Simulation summary

According to DD-PBE0 on r2SCAN geometries, iridium interstitial in amorphous HfO2 (charge -1, Fermi level at mid-gap, mean over cells' lowest sites) (remark: not checked against measurements; a learned potential made the glass; the glass settled further in some cells) has a solution energy (atomic Ir reference) of -2.32 eV.

At the r2SCAN+rVV10 on rescaled r2SCAN geometries level, one H atom captured by the V monovacancy in vanadium aluminum carbide (V2AlC) (space group P6_3/mmc) (H next to 3 V, one Al atom moved from its own site to a site of V, including the vacancy's formation, H taken from H2 gas, removed V referred to the pure element) (remark: not checked against measurements) shows a solution energy E_sol excluding zero-point energy of 3.47 eV and a zero-point-corrected dissolution energy (zero-point term from r²SCAN) of 3.54 eV.

According to DFT (r2SCAN), interstitial Li in NiSi (space group Pnma) (remark: not checked against measurements) has a heat of solution of Li from bulk lithium of 1.62 eV.

According to r2SCAN+rVV10, one NO molecule in Si40C44H60 model of a-SiC:H at 42 at% H (at one cell's lowest site, centred 2.11 Å from the nearest atom of the undisturbed glass, closest contact N to H 1.88 Å) (remark: not checked against measurements; the glass is a bond-switching model; the search can miss sites where the gas takes an electron or reacts) has an incorporation energy E_inc (free-gas reference, negative means bound) of -0.27 eV and a vibrational zero-point contribution to the solution energy E_sol of 0.03 eV.

At the PBEsol on r2SCAN geometries level, Hf substituting for Al in titanium trialuminide (TiAl3) (space group I4/mmm) (the lowest of the inequivalent sites) (remark: not checked against measurements) shows a dissolution energy of Hf with elemental bulk Hf and Al as reference states of 0.51 eV.

At the PBE0-D3(BJ) on r2SCAN+rVV10 geometries level, one H2 molecule in Si3N4 glass (at one cell's lowest site, centred 2.39 Å from the nearest atom of the undisturbed glass, closest contact H to N 2.24 Å) (remark: not checked against measurements; a learned potential made the glass; for the intact gas, which may also react with the glass) shows an incorporation energy E_inc (free-gas reference, negative means bound) of 0.21 eV.

According to r2SCAN+rVV10 on r2SCAN geometries, an interstitial Mg in PSG, P/Si = 0.125 (charge 0, mean over cells' lowest sites) (remark: not checked against measurements; the glass is a bond-switching model) has a heat of solution relative to bulk Mg of -1.52 eV and a solution energy (atomic Mg reference) of -3.34 eV.

According to optB86b-vdW on r2SCAN geometries, Ti substituting for Ta in tantalum carbide (TaC) (space group Fm-3m) (remark: not checked against measurements) has a dissolution energy of Ti with elemental bulk Ti and Ta as reference states of -0.99 eV.

According to DFT (r2SCAN), B trapped at a vacancy of Ta in TaN (space group P-6m2) (B next to 2 N, including the vacancy's formation, B taken from α-rhombohedral B, removed Ta referred to the pure element) (remark: not checked against measurements) has a solution energy E_sol excluding zero-point energy of 5.12 eV.

At the PBE0-D3(BJ) on r2SCAN+rVV10 geometries level, one H2 molecule in a-SiO2 with OH:Si = 1:6 (Si36O75H6 cell) (at one cell's lowest site, centred 2.91 Å from the nearest atom of the undisturbed glass, closest contact H to H 2.71 Å) (remark: not checked against measurements; the glass is a bond-switching model) shows an incorporation energy E_inc (free-gas reference, negative means bound) of -0.15 eV.

According to PBEsol on r2SCAN geometries, Ru substituting for Al in Ti2AlC (space group P6_3/mmc) (remark: not checked against measurements) has a dissolution energy of Ru with elemental bulk Ru and Al as reference states of 1.49 eV.

At the PBEsol on r2SCAN geometries level, iridium interstitial in amorphous Pd80Si20 (relaxed from the largest voids, mean over sites) (remark: not checked against measurements; a learned potential made the glass) shows a heat of solution relative to bulk Ir of 1.05 eV.

According to RPBE on r2SCAN geometries, Al on a lattice site in osmium (Os) (space group P6_3/mmc) (remark: not checked against measurements) has a heat of solution of Al from bulk aluminum of -0.10 eV.

At the DFT (r2SCAN) level, an extra Ru atom in phosphosilicate glass with one P to eight Si (charge 0, mean over cells' lowest sites) (remark: not checked against measurements; the glass is a bond-switching model) shows a heat of solution relative to bulk Ru of 4.18 eV and a solution energy (atomic Ru reference) of -2.09 eV.

According to RPBE on rescaled r2SCAN geometries, a F interstitial defect in copper (Cu) (space group Fm-3m) (most stable site, F taken from HF with release of H2) (remark: not checked against measurements) has a solution energy E_sol excluding zero-point energy of 3.11 eV and a zero-point-corrected dissolution energy (zero-point term from r²SCAN) of 3.08 eV.

According to optB86b-vdW on r2SCAN geometries, Al on Mo's site in MoC (space group P-6m2) (rich limits set by the pure elements or spontaneous vacancies, ignoring other compounds) (remark: not checked against measurements) has an E_sol(Al), Mo-rich, μ_Al = E_bulk(Al) of 2.81 eV and an E_sol(Al), C-rich, μ_Al = E_bulk(Al) of 2.36 eV.

According to PBEsol on r2SCAN geometries, Cu substituting for Mo in molybdenum disilicide (MoSi2) (space group I4/mmm) (rich limits set by the pure elements or spontaneous vacancies, ignoring other compounds) (remark: not checked against measurements; may not be converged with the cell's size) has an E_sol(Cu), Mo-rich, μ_Cu = E_bulk(Cu) of 3.20 eV and an E_sol(Cu), Si-rich, μ_Cu = E_bulk(Cu) of 1.40 eV.

According to r2SCAN+rVV10 on r2SCAN geometries, one excess Cu atom in hydrogenated a-Si with 10% H (charge 0, mean over cells' lowest sites) (remark: not checked against measurements; a learned potential made the glass; charge or spin leaves the guest in some cells; the glass settled further in some cells) has a heat of solution relative to bulk Cu of 0.13 eV and a solution energy (atomic Cu reference) of -4.00 eV.

According to PBEsol on r2SCAN geometries, an extra Al atom in amorphous WO3 (charge +3, Fermi level at mid-gap, mean over cells' lowest sites) (remark: not checked against measurements; a learned potential made the glass) has a heat of solution relative to bulk Al of -7.27 eV and a solution energy (atomic Al reference) of -11.08 eV.

At the DFT (r2SCAN) level, one Br atom captured by the Ni monovacancy in nickel monoaluminide (NiAl) (space group Pm-3m) (Br next to 8 Al and 6 Ni, including the vacancy's formation, Br taken from Br2 gas, removed Ni referred to the pure element) (remark: not checked against measurements) shows a solution energy E_sol excluding zero-point energy of 5.03 eV and a solution energy E_sol including zero-point energy of 5.05 eV.

At the PBEsol on r2SCAN geometries level, tin interstitial in amorphous Ti37Al27C36 (relaxed from the largest voids, mean over sites) (remark: not checked against measurements; a learned potential made the glass) shows a heat of solution relative to bulk Sn of 1.11 eV.

According to RPBE on r2SCAN geometries, Zr substituting for Cu in copper dialuminide (CuAl2) (space group I4/mcm) (rich limits set by the pure elements or spontaneous vacancies, ignoring other compounds) (remark: not checked against measurements) has an E_sol(Zr), Cu-rich, μ_Zr = E_bulk(Zr) of 1.48 eV and an E_sol(Zr), Al-rich, μ_Zr = E_bulk(Zr) of 1.03 eV.

According to PBEsol on r2SCAN geometries, an Al-atom interstitial in amorphous SiCN:H film material with hydrogen concentration of 39 at.% (charge 0, mean over cells' lowest sites) (remark: not checked against measurements; the glass is a bond-switching model; charge or spin leaves the guest in some cells) has a heat of solution relative to bulk Al of 0.97 eV and a solution energy (atomic Al reference) of -2.84 eV.

According to DFT (r2SCAN), an extra Ca atom in organosilicate glass (SiCOH) with CH2 as a quarter of its bridges (charge +2, Fermi level at mid-gap, mean over cells' lowest sites) (remark: not checked against measurements; the glass is a bond-switching model) has a heat of solution relative to bulk Ca of -0.68 eV and a solution energy (atomic Ca reference) of -2.79 eV.

At the DFT (r2SCAN) level, copper interstitial in amorphous Ru37Ta37N26 (relaxed from the largest voids, mean over sites) (remark: not checked against measurements; a learned potential made the glass) shows a heat of solution relative to bulk Cu of 1.21 eV.

At the DFT (r2SCAN) level, a Co interstitial defect in tantalum hemicarbide (Ta2C) (space group P-3m1) (remark: not checked against measurements) shows a heat of solution of Co from bulk cobalt of 4.15 eV.

According to DFT (r2SCAN), a C interstitial defect in molybdenum (Mo) (space group Im-3m) (most stable site, C next to 6 Mo, C taken from diamond) (remark: this method missed its lab check on heats of solution) has a solution energy E_sol excluding zero-point energy of 1.42 eV.

At the optB86b-vdW on r2SCAN geometries level, interstitial Co in Mo2C (space group Pbcn) (remark: not checked against measurements) shows a heat of solution of Co from bulk cobalt of 3.20 eV.

At the PBEsol on r2SCAN geometries level, scandium interstitial in amorphous SiO2 (charge 0, mean over cells' lowest sites) (remark: not checked against measurements; a learned potential made the glass) shows a heat of solution relative to bulk Sc of 0.62 eV and a solution energy (atomic Sc reference) of -3.91 eV.

According to RPBE on rescaled r2SCAN geometries, S trapped at a vacancy of Co in CoAl (space group Pm-3m) (S next to 8 Al and 6 Co, including the vacancy's formation, S taken from H2S with release of H2, removed Co referred to the pure element) (remark: not checked against measurements; run without spin, though r2SCAN would give the crystal moments) has a solution energy E_sol excluding zero-point energy of 3.36 eV and a zero-point-corrected dissolution energy (zero-point term from r²SCAN) of 3.26 eV.

At the rev-vdW-DF2 on r2SCAN+rVV10 geometries level, one N2 molecule in amorphous Si4O5N2 (at one cell's lowest site, centred 2.74 Å from the nearest atom of the undisturbed glass, closest contact N to O 2.71 Å) (remark: not checked against measurements; a learned potential made the glass) shows an incorporation energy E_inc (free-gas reference, negative means bound) of 0.00 eV.

At the DFT (r2SCAN) level, cobalt interstitial in amorphous SiO2 (charge 0, mean over cells' lowest sites) (remark: not checked against measurements; a learned potential made the glass) shows a heat of solution relative to bulk Co of 3.25 eV and a solution energy (atomic Co reference) of -1.38 eV.